First-principles data

According to MS2, tetragonal Al₂S₄Sr (I422) has a directional harmonic mean hole mass ⟨1/mh*⟩⁻¹ of 1.432 m0.

According to LAK, hexagonal O₄PSc (P6₂22) (on the lattice of AlPO4) has a directional harmonic mean hole mass ⟨1/mh*⟩⁻¹ of 2.801 m0.

At the r²SCAN+D3(BJ) level, monoclinic C₅H₈NO₃PS (P2₁/c) (at 4.5 GPa) (remark: doubtful: two programs disagree under rVV10) shows a directional harmonic mean hole mass ⟨1/mh*⟩⁻¹ of 3.299 m0.

According to DFT-PBEsol, trigonal BeCd₂MgTe₄ (P3m1) has a directional harmonic mean hole mass ⟨1/mh*⟩⁻¹ of 0.297 m0, a G_VRH of 14.76 GPa, a Young's modulus (Voigt–Reuss–Hill average) of 39.67 GPa, a C11 of 59.55 GPa and a C12 of 32.07 GPa.